First-principles data

inward nitrogen diffusion at IrSi(011) (Si-terminated), axes b < a < c, 1.3 N atoms/nm², from its most stable site up to 2.15 Å deep to that 2.15 to 4.3 Å deep by BEEF-vdW on rescaled rev-vdW-DF2 geometries (remark: not checked against measurements; a whole plane shifted sideways, so it may depend on the slab's size) → Ea (overall, without ZPE) 1.04 eV